* Ba<sub>3</sub>TaAs<sub>3</sub>O (space group Pnma): Meep, on r2SCAN with the gap of HSE06 wire-grid extinction ratio at 365 nm 15.4 dB, wire-grid transmittance at 365 nm 72 %
* ZnAlSbTe (space group R3m): DFT (r2SCAN) lattice thermal conductivity along a at 300 K by the Boltzmann equation in r2SCAN 16.05 W/(m K), lattice thermal conductivity along b at 300 K by the Boltzmann equation in r2SCAN 16.05 W/(m K), lattice thermal conductivity along c at 300 K by the Boltzmann equation in r2SCAN 14.43 W/(m K), free path beyond which half of the heat is carried at 300 K by the Boltzmann equation in r2SCAN 91.8 nm, mean lattice thermal conductivity with one isotope of each element at 300 K by the Boltzmann equation in r2SCAN 16.13 W/(m K), share of the heat-carrying phonons' scattering that is by four-phonon collisions at 300 K by the Boltzmann equation in r2SCAN 15.0 %